First-principles data

| Formula | Symmetry | Case | Theory | Remark | Result | observed |
|---|---|---|---|---|---|---|
| TaFe₃ | Pm3̄m, #221 | - | DFT-r2SCAN | doubtful | atomic volume 12.8 A^3/atom | - |
| Ca₅PdAg₄ | P4/mmm, #123 | +1% axial strain along [100] at fixed cross-section | PET-OMAD-S (machine-learned potential) | - | strain energy 0.485 meV/atom; uniaxial stress (tension positive) 0.654 GPa | - |
| D022 VPt₃ | - | -1.2% biaxial strain parallel to (001) | DFT-r2SCAN | - | density of states N(E) averaged over approximately E_F ± 0.2 eV 0.733 states/eV per atom; avg. Fermi velocity v_F 4.182 10⁵ m/s; spin polarization ratio near the Fermi energy 39.03 %; maximum spin magnetic moment on a single atom 1.250 μ_B; strain energy 5.393 meV/atom; average in-plane stress (tensile positive) -4.906 GPa | unstrained VPt3 (phase not stated): ordered moment = 1 μB (for V, 1.7 K, atomically ordered) |
| NaLi₂AcBi₂ | P3̄m1, #164 | - | DFT-HSE06 | doubtful: it includes the strain energy of another functional's geometry | heat of formation -0.85 eV atom⁻¹ | - |
| AgHg₂GaS₂Se₂ | Cm, #8 | - | SevenNet-0+D3(BJ) (machine-learned potential) | without LO-TO splitting | highest phonon wavenumber at q = 0 (without LO–TO splitting) 333 cm-1 | - |
| Mg₂Cd₂ZnS₅ | R3m, #160 | constrained to the Mg₂Cd₂ZnSe₅ lattice | DFT-HSE06 | - | calculated energy gap 1.79 eV | - |
| Ag₂LiSbTe₄ | I4̄2m, #121 | - | DFT-r2SCAN | - | bulk modulus K 31 GPa | - |
| Mg5TeSe4 | Immm | - | DFT-PBEsol | - | polycrystalline transverse sound velocity 3.057 km/s; Debye temperature from elastic wave velocities 363.3 K | - |
| AuAg | I4₁/amd, #141 | Fddd symmetry before relaxation | EAM (force field) | - | bulk modulus K 139 GPa | - |
| K₄Ta₃NbO₁₂ | Im3̄m, #229 | - | DFT-PBEsol | - | calculated energy gap 1.97 eV | - |
| LaLuAl2O6 | P4/mmm | at 3 GPa | vdW-DF2 | doubtful | harmonic average of the effective mass of holes over crystal directions 0.954 m₀ | - |
| Nb₃Mo₂Ru | Cmmm, #65 | under biaxial strain of +1.5% in the (001) plane, other dimensions fixed | DFT-PBEsol | - | density of states N(E) averaged over approximately E_F ± 0.4 eV 0.602 states/eV per atom; strain energy 11.53 meV/atom; average in-plane stress (tensile positive) 8.043 GPa | - |
| ZrSiC₂ | P3m1, #156 | under biaxial strain of +1.5% in the (0001) plane, other dimensions fixed | DFT-PBEsol | - | harmonic average of the effective mass of holes over crystal directions 0.325 m₀; strain energy 6.284 meV/atom; average in-plane stress (tensile positive) 5.298 GPa | - |
| B₅Al₃PSb₇ | Pmm2, #25 | -2.4% uniaxial strain parallel to [100] | r2SCAN+D3(BJ) | - | density of states N(E) averaged over approximately E_F ± 0.4 eV 0.083 states/eV per atom | - |
| K6Bi2SC4O16 | Fd-3 | - | DFT-PBEsol | without LO-TO splitting | highest phonon wavenumber at q = 0 (without LO–TO splitting) 1346 cm-1 | - |
| Sb4SSe5 | C2/m | - | PET-OMAD-S (machine-learned potential) | - | bulk modulus K 32 GPa | - |